Simulation summary

Calculations on an H atom (neighbours Ga at 1.54 Å (which has 3 O); nearest O at 2.52 and 2.63 Å) at an O vacancy with one H 4.3 Å away (charge 0; as H on metal; the missing O was bonded to 3 Ga; the metals nearest to the vacant site are Ga at 1.7 Å, Zn at 2.0 Å, In at 2.1 Å, Ga at 3.1 Å and Zn at 3.4 Å) in amorphous In-Ga-Zn-O (In:Ga:Zn = 1:4:1) with HSE06 on r²SCAN geometries (remark: not checked against measurements; a learned potential made the glass; this form is never the stable one in HSE06) yield a ¹H isotropic hyperfine coupling constant of 2.4 MHz, a smallest-magnitude principal value of the ¹H hyperfine tensor of 1.7 MHz, a principal hyperfine parameter Aii of ¹H (second largest in magnitude) of 1.7 MHz and a principal hyperfine parameter Aii of ¹H (largest in magnitude) of 3.8 MHz.
With LAK on r²SCAN geometries, we obtain for an H atom (neighbours Ga at 1.56 Å (which has 3 O); nearest O at 2.79 and 2.85 Å) at an O vacancy holding one H (charge 0; as H on metal; the missing O was bonded to 3 Ga; nearest metals Ga at 1.9 Å, Ga at 2.1 Å, Ga at 2.3 Å, Ga at 3.1 Å and Ga at 3.1 Å) in glassy Ga2O3 (remark: not checked against measurements; a learned potential made the glass; this form is never the stable one in HSE06) a ¹H isotropic hyperfine coupling constant of 8.9 MHz, a smallest-magnitude principal value of the ¹H hyperfine tensor of 1.0 MHz, a principal hyperfine parameter Aii of ¹H (second largest in magnitude) of 2.3 MHz and a principal hyperfine parameter Aii of ¹H (largest in magnitude) of 23.3 MHz.
With r2SCAN meta-GGA, we obtain for an H atom (neighbours Ga at 1.61 Å (which has 3 O), Ga at 1.79 Å (4 O); nearest O at 2.48 and 2.49 Å) at an O vacancy with one H 3.1 Å away (charge 0; as H on metal; the missing O was bonded to 2 Ga and 1 Zn; the metals nearest to the vacant site are In at 1.9 Å, Zn at 2.2 Å, Ga at 2.7 Å, In at 3.0 Å and Ga at 3.1 Å) in amorphous In-Ga-Zn-O (In:Ga:Zn = 1:1:2) (remark: not checked against measurements; a learned potential made the glass; it may ionize in a larger cell; this form is never the stable one in HSE06) a ¹H isotropic hyperfine coupling constant of 5.1 MHz, a smallest-magnitude principal value of the ¹H hyperfine tensor of 4.1 MHz, a principal hyperfine parameter Aii of ¹H (second largest in magnitude) of 4.2 MHz and a principal hyperfine parameter Aii of ¹H (largest in magnitude) of 7.0 MHz.
Calculations on an H atom (neighbours Ga at 1.69 Å (which has 2 O), Zn at 1.83 Å (4 O); nearest O at 2.58 and 2.77 Å) at an O vacancy holding one H (charge 0; as H on metal; the missing O was bonded to 2 Ga and 1 Zn; nearest metals Zn at 1.7 Å, Ga at 2.1 Å, Ga at 2.5 Å, Ga at 3.0 Å and Ga at 3.2 Å) in amorphous Ga-Zn-O with Ga:Zn = 2:1 with LAK on r²SCAN geometries (remark: not checked against measurements; a learned potential made the glass; it may ionize in a larger cell; this form is never the stable one in HSE06) yield a ¹H isotropic hyperfine coupling constant of 98 MHz, a smallest-magnitude principal value of the ¹H hyperfine tensor of 92.0 MHz, a principal hyperfine parameter Aii of ¹H (second largest in magnitude) of 93.0 MHz and a principal hyperfine parameter Aii of ¹H (largest in magnitude) of 109 MHz.